DFT results

When substitutional Sn on the Zn site in wurtzite zinc oxide (charge +1, spin 1/2, about C3v symmetry, nucleus: Zn with 4 O at 1.94 to 2.04 Å, 3.32 Å from the atom with the most spin, mean of 6 alike) is calculated with r2SCAN on HSE06 geometries (remark: probably depends on the cell's size), the eQV_zz/h (⁶⁷Zn) is 14.6 MHz and the spin-up minus spin-down electron count in the atom's Voronoi cell is 0.010 electrons.